Formula & Case & Method & Remark & Result \\
\hline
Ru3 cluster adsorbed on monolayer MoS2 & lowest-energy structure lying parallel to the surface & r2SCAN+rVV10 & - & shortest Ru-Ru distance in the cluster 2.77 Å; shortest distance to a surface S atom 2.14 Å; net Bader charge of the cluster 0.78 e; total Hirshfeld spin moment of the cluster 0.0 μB; energy to detach the cluster from the support with its shape held frozen (positive if bound) 6.16 eV \\
diffusion of B along the Σ3 (112) symmetric tilt grain boundary with a [1-10] tilt axis in bcc W & - & RPBE & the same calculation in r2SCAN missed its lab check & ΔE(B_i) relative to the most stable B state there 0.00 eV \\
solid Co(C5Me5)(cod) & molecular crystal, space group P21/c, 4 formula units per primitive cell & rev-vdW-DF2 & - & density 1.345 g cm⁻³; unit cell dimension along the unique axis 9.123 Å \\
reaction Ti(N(CH3)2)2* + H* → Ti(N(CH3)2)* + HN(CH3)2* on N/Ti-terminated TiN(100) & - & rev-vdW-DF2 & this method missed its lab check; the saddle is only one stage's, and another may be higher; DFT didn't follow the whole path & Ea relative to separately adsorbed reactants 1.66 eV \\